Simulation summary

We ran dielectric-dependent PBE0 on amorphous Ba2Ga2O5/4H-SiC (remark: a learned potential made the glass) and found that its theoretical E_g (insulator) is 5.118 eV.
When amorphous Hf0.9Ti0.1O2 on monolayer MoS2 is calculated with dielectric-dependent PBE0 (remark: a learned potential made the glass; this method failed its lab check), the theoretical E_g (insulator) is 5.824 eV.
We ran dielectric-dependent PBE0 on amorphous AlNbO4/1L WSe2 (remark: a learned potential made the glass; this method failed its lab check) and found that its theoretical E_g (insulator) is 5.867 eV.
We ran dielectric-dependent PBE0 on amorphous B2Hf2O7/SiGe3 (remark: a learned potential made the glass; this method failed its lab check) and found that its theoretical E_g (insulator) is 7.323 eV.
We ran dielectric-dependent PBE0 on amorphous Al0.9Si0.1O0.94N0.4/GaN (remark: a learned potential made the glass) and found that its theoretical E_g (insulator) is 5.612 eV.
When amorphous B0.9Al0.1O1.5/Si is calculated with dielectric-dependent PBE0 (remark: a learned potential made the glass; this method failed its lab check), the theoretical E_g (insulator) is 10.032 eV.
When amorphous Be0.7Ta0.3O1.45/4H-SiC is calculated with dielectric-dependent PBE0 (remark: a learned potential made the glass), the theoretical E_g (insulator) is 6.505 eV.
When amorphous Al0.6Zr0.4O1.7 on 4H-SiC is calculated with dielectric-dependent PBE0 (remark: a learned potential made the glass), the theoretical E_g (insulator) is 6.637 eV.
When amorphous Hf0.7Al0.3O1.85/4H-SiC is calculated with dielectric-dependent PBE0 (remark: a learned potential made the glass), the theoretical E_g (insulator) is 6.378 eV.
We ran dielectric-dependent PBE0 on amorphous LaNbO4/GaN (remark: a learned potential made the glass) and found that its theoretical E_g (insulator) is 5.360 eV.
When amorphous Hf0.7Sc0.3O1.85/GaN is calculated with dielectric-dependent PBE0 (remark: a learned potential made the glass), the theoretical E_g (insulator) is 6.205 eV.
We ran dielectric-dependent PBE0 on amorphous Si0.8Sc0.2O1.63N0.18 on monolayer WSe2 (remark: a learned potential made the glass; this method failed its lab check) and found that its theoretical E_g (insulator) is 7.415 eV.
We ran dielectric-dependent PBE0 on amorphous Zr0.6Tm0.4O1.8/InP (remark: a learned potential made the glass; this method failed its lab check; 4f levels left out) and found that its theoretical E_g (insulator) is 5.936 eV.
When amorphous Sr0.1Mg0.9O/GaN is calculated with dielectric-dependent PBE0 (remark: a learned potential made the glass), the theoretical E_g (insulator) is 5.473 eV.
We ran dielectric-dependent PBE0 on amorphous Al0.5Zr0.5O1.5N0.17/4H-SiC (remark: a learned potential made the glass) and found that its theoretical E_g (insulator) is 5.364 eV.
When amorphous Ta0.8Si0.2O1.46N0.63/GaN is calculated with dielectric-dependent PBE0 (remark: a learned potential made the glass), the theoretical E_g (insulator) is 4.129 eV.
When amorphous Si0.6Al0.4O1.54N0.17/GaN is calculated with dielectric-dependent PBE0 (remark: a learned potential made the glass), the theoretical E_g (insulator) is 7.857 eV.
When amorphous Ho2Ti2O7/4H-SiC is calculated with dielectric-dependent PBE0 (remark: a learned potential made the glass; 4f levels left out), the theoretical E_g (insulator) is 5.207 eV.
When amorphous NbN0.45O1.82/1L MoSe2 is calculated with dielectric-dependent PBE0 (remark: a learned potential made the glass; this method failed its lab check), the theoretical E_g (insulator) is 3.743 eV.
When amorphous Si2Y2O7 on InGaAs2 is calculated with dielectric-dependent PBE0 (remark: a learned potential made the glass; this method failed its lab check), the theoretical E_g (insulator) is 7.298 eV.
We ran dielectric-dependent PBE0 on amorphous Zn0.6Ho0.4O1.2/1L MoSe2 (remark: a learned potential made the glass; this method failed its lab check; 4f levels left out) and found that its theoretical E_g (insulator) is 4.149 eV.
When amorphous Si0.9Al0.1O0.78N0.78/4H-SiC is calculated with dielectric-dependent PBE0 (remark: a learned potential made the glass), the theoretical E_g (insulator) is 6.268 eV.
We ran dielectric-dependent PBE0 on amorphous P0.7Si0.3O2.35/4H-SiC (remark: a learned potential made the glass) and found that its theoretical E_g (insulator) is 9.708 eV.
We ran dielectric-dependent PBE0 on amorphous Ti0.9Al0.1O1.95/GaN (remark: a learned potential made the glass) and found that its theoretical E_g (insulator) is 4.751 eV.